compound & space group & case & experiment & theory & remark & result \\
\hline
Cu2MgSnTe4 & I-42m & - & - & r2SCAN+rVV10 & - & net magnetization 0.0 Bohr magnetons per atom \\
GdBiO3 & R-3 & - & - & r2SCAN meta-GGA & - & shear modulus 36 GPa; E-modulus 94 GPa \\
LuY2O2Se2Br & I4mm & - & - & r2SCAN meta-GGA & - & shear modulus 36 GPa; E-modulus 92 GPa \\
α-SrSiO3 & C2/c & - & formation enthalpy = -1633.9 kJ/mol (298 K) & r2SCAN meta-GGA & - & enthalpy of formation -3.3 eV atom⁻¹ \\
FeCo3Ga4 & P4/mmm & - & - & r2SCAN meta-GGA & - & K_0 159 GPa \\
Ba4CaCu2Cr4F28 & C2 & - & - & r2SCAN+U & the magnetic order is undecided & net magnetization 0.2 Bohr magnetons per atom \\
CaAuSb & F-43m & - & - & r2SCAN meta-GGA & - & net magnetization 0.0 Bohr magnetons per atom \\
SrTe2S & P-421m & - & - & HSE06 hybrid DFT & - & calculated minimum direct band gap 1.15 eV; bandgap calculated with spin–orbit coupling (SOC) 0.77 eV \\
TiSn3O8 & Immm & - & - & the study of doping limits (r2SCAN, against HSE06's band edges) & - & upper limit of the Fermi level under n-type doping, measured down from the CBM -0.71 eV; p-type pinning energy relative to the VBM 0.91 eV; lesser of the p-type doping limit above E_V and the n-type doping limit below E_C -0.71 eV \\
Ti2ZnN & Cmcm & (1 5 0) facet & - & r2SCAN meta-GGA & - & work function Φ 3.7 eV \\
CrTa2S6 & C2/m & - & - & r2SCAN+rVV10 & the magnetic order is undecided & net magnetization 0.3 Bohr magnetons per atom \\
BaCaNi & P21/m & (001) surface & - & RPA, on RPBE's structures & - & CO adsorption energy E_ads calculated within the random-phase approximation (RPA) -0.64 eV \\
BaAgP & P63/mmc & - & - & r2SCAN meta-GGA & - & density 5.84 g/cm3; signed distance to the hull of all other phases (positive above) -64 meV/atom; atomisation energy per atom 3.65 eV atom⁻¹ \\
Zr2Mo3Ir & P6_3/mmc & (11-20) facet & - & BEEF-vdW, on RPBE's structures & - & ΔE_ads of H* (DFT, BEEF-vdW) -0.68 eV \\
La3Bi2Te & Immm & (0 1 0) facet & - & RPBE & on (010), next to La & RPBE dissociative adsorption energy of H2O (adjacent fragments) -0.56 eV \\
N3S3F3 & R-3 & carbon dopant on a nitrogen site (C_N) & - & r2SCAN+rVV10, against HSE06's band edges & - & depth of the deepest CTL from the closest band edge 2.08 eV; donor level below the CBM 3.47 eV; E_A − E_V 3.38 eV; classical capture barrier height in the configuration coordinate diagram 1.90 eV; E_peak of the acceptor emission 2.54 eV \\
MgAl2Ge2 & P-3m1 & - & - & r2SCAN meta-GGA & - & atomic volume 20 Å3/atom \\
Pt3In7 & Im-3m & - & - & r2SCAN meta-GGA & - & enthalpy of formation -0.5 eV atom⁻¹ \\
La8Si8CO28 & P1 & no spin & - & r2SCAN meta-GGA & - & atomic volume 13 Å3/atom \\
Co8MnRh15S32 & R-3m & - & - & r2SCAN meta-GGA & - & atomic volume 17 Å3/atom \\
RbRu2S2 & I4/mmm & - & - & r2SCAN+rVV10 & - & shear modulus 45 GPa; E-modulus 112 GPa \\
GdBiTe3 & R-3m & - & - & HSE06 hybrid DFT & - & calculated bandgap energy 1.4 eV \\
YMg2Ga4 & C2/c & (110) surface & - & r2SCAN meta-GGA & on (110), next to Ga, Mg and Y & final-state energy for H2 dissociation onto adjacent sites (r2SCAN) -0.39 eV \\
Zn3BeO4 & I-42m & - & - & r2SCAN+rVV10 & - & density 5.47 g/cm3; signed distance to the hull of all other phases (positive above) 36 meV/atom; atomisation energy per atom 4.51 eV atom⁻¹ \\
Mg2Rh3Bi & P-3m1 & - & - & r2SCAN meta-GGA & - & K_0 140 GPa \\
BiCu16B15Se32 & I-4 & (1 0 2) facet & - & r2SCAN meta-GGA & - & specific surface energy 0.2 J/m² \\
Ag2HgSnTe2S2 & C2 & - & - & r2SCAN meta-GGA & - & shear modulus 14 GPa; E-modulus 37 GPa \\
Ba3Ag11 & Immm & - & - & r2SCAN meta-GGA & - & net magnetization 0.0 Bohr magnetons per atom \\
ordered TlSe0.5S0.5 & Fmmm & (0 1 1) facet & - & r2SCAN+rVV10 & - & specific surface energy 0.3 J/m² \\
CuIn2Se4 & I-4 & - & - & r2SCAN+rVV10 & - & enthalpy of formation -0.5 eV atom⁻¹ \\
ordered Mg0.4Zn0.6Se0.2S0.8 & I-4m2 & (1 1 8) facet & - & r2SCAN meta-GGA & - & specific surface energy 0.6 J/m² \\
Zr5Ge2Te2 & Cmce & - & - & r2SCAN+rVV10 & - & net magnetization 0.0 Bohr magnetons per atom \\